h-BN, B_N, at the measured lattice, charge +1, spin 1/2, about C1 symmetry, nucleus: B with 2 N at 1.44 to 1.45 Å and 1 B at 1.69 Å, 1.69 Å from the atom with the most spin
functional: PBEsol on HSE06 geometries
remark: the state is in doubt
isotropic hyperfine parameter a for ¹¹B: -6.30 MHz
dipolar hyperfine coupling T of ¹¹B (A∥ = a_iso + 2T): 2.37 MHz
¹¹B quadrupolar coupling constant CQ: 4.17 MHz
spin-up minus spin-down electron count in the atom's Voronoi cell: 0.014 electrons